First-principles data

MgCp2 adsorbed on a free monolayer of h-BN, intact molecule, surface coverage 0.74 nm^-2 | RPBE-D3//r2SCAN+rVV10 (remark: not checked against measurements) | adsorption energy E_ads (negative = exothermic) -0.35 eV
N2H4 adsorbed on Mo(321) already carrying 3.6 N(CH3)2 adsorbates per square nanometre, 1.11 nm² surface supercell | rev-vdW-DF2 (remark: this method missed its lab check on clean surfaces) | E_ads (negative if bound) -1.19 eV | ΔE_ads relative to the clean surface (positive = weaker adsorption) 0.69 eV
O2 adsorbed on Ir(211) precovered with 1.6 acac per nm², 1.82 nm² cell, acac: acetylacetonate | rev-vdW-DF2 (remark: this method missed its lab check on clean surfaces; an adsorbed state may be short-lived; only a state on top of the layer, and a chemisorbed one may have been missed; the layer has a lower arrangement that the search missed; the search may have missed a lower arrangement of the layer) | E_ads (negative if bound) -0.19 eV
N2 adsorbed on Ru(0001) already carrying 2.9 PF3 adsorbates per square nanometre, 1.02 nm² surface supercell | r2SCAN+rVV10//rev-vdW-DF2 (remark: the same calculation in rev-vdW-DF2 missed its lab check on clean surfaces) | E_ads (negative if bound) -0.87 eV | ΔE_ads relative to the clean surface (positive = weaker adsorption) -0.03 eV
NH2 on a-Si3N4 with 4.3 F and 4.3 NH per nm², intact molecule, surface coverage 0.86 nm^-2 | ωB97M-V//r2SCAN+rVV10 (remark: not checked against measurements; one small patch, and a learned potential made the glass; the surface is metastable, as it has a lower form; a bond of the surface opens) | adsorption energy E_ads (negative = exothermic) -1.52 eV
MeOH adsorbed on GaN(10-10), with one F on each top Ga and one H on each top N, coverage 1.01 per nm², intact | RPBE-D3//r2SCAN+rVV10 (remark: not checked against measurements) | adsorption energy E_ads (negative = exothermic) -0.72 eV
Hf(NEtMe)4 adsorbed on bare GaAs(110), intact molecule, surface coverage 0.55 nm^-2 | RPBE-D3//r2SCAN+rVV10 (remark: the same calculation in r2SCAN+rVV10 missed its lab check) | adsorption energy E_ads (negative = exothermic) -1.31 eV
CO on Al/Co-terminated CoAl(110) with 11.0 preadsorbed O atoms/nm², 0.91 nm² surface supercell | RPBE//rev-vdW-DF2 (remark: the same calculation in rev-vdW-DF2 missed its lab check on clean surfaces; the surface itself rearranges; the layer rearranges into a higher form than its reference, and a lower one may exist) | E_ads (negative if bound) -1.58 eV | ΔE_ads relative to the clean surface (positive = weaker adsorption) 0.32 eV